Calculated properties

1. Sr2Zn2Al (space group #71): LDA (remark: doubtful: it includes the strain energy of another functional's geometry) ΔE_f -0.23 eV atom⁻¹
2. Ge3C (space group Imm2): HSE06 ΔE_f 0.71 eV atom⁻¹
3. Cd5SSe2Te2 (space group #107): PET-OMAD-S (machine-learned potential) ΔE_f -0.36 eV atom⁻¹
4. Na3Ca3P2Sb (space group P-62m): PBEsol ΔE_f -0.77 eV atom⁻¹
5. Ti2CGe (space group R3m): LDA (remark: doubtful: it includes the strain energy of another functional's geometry) ΔE_f -0.87 eV atom⁻¹
6. Mg4GeSe5 (space group #87): HSE06 ΔE_f -1.14 eV atom⁻¹
7. Ag2InAlTe4 (space group #82): HSE06 (remark: doubtful: it includes the strain energy of another functional's geometry) ΔE_f -0.46 eV atom⁻¹
8. Ge4SSeTe2 (space group #166): r2SCAN+rVV10 ΔE_f -0.09 eV atom⁻¹
9. Y2SiMoO8 (space group #82): r2SCAN ΔE_f -3.18 eV atom⁻¹
10. ScSb3Se4Te2 (space group #8): r2SCAN (remark: doubtful: it includes the strain energy of another functional's geometry) ΔE_f -0.60 eV atom⁻¹
11. BaLiIn3 (space group #119): MACE-MPA-0 (machine-learned potential) ΔE_f -0.37 eV atom⁻¹
12. TiNbSi3C5 (space group #156): SevenNet-0 (machine-learned potential) ΔE_f -0.19 eV atom⁻¹